Simulation summary

When titanium replacing germanium in hexagonal GST147 (1 of 4 replaced) is calculated with HSE (remark: doubtful: it includes the strain energy of another functional's geometry), the ΔE_sub is -1.1 eV.